First-principles data

Within DFT-r2SCAN, an O atom (bonded to 1 In, 1 Ga and 2 Zn; 3.22 Å from the defect) at an O vacancy holding one H (charge +1; as H on metal; the missing O was bonded to 1 In, 1 Ga and 2 Zn; nearest metals Zn at 1.8 Å, In at 2.2 Å, Zn at 2.3 Å, Zn at 3.0 Å and Ga at 3.1 Å) in amorphous InGaZnO4 cooled from the melt at 3 K/ps (remark: such values missed their lab check; a learned potential made the glass) is found to have a quadrupole coupling C_Q of ¹⁷O of 2.35 MHz and a field-gradient asymmetry η of 0.42.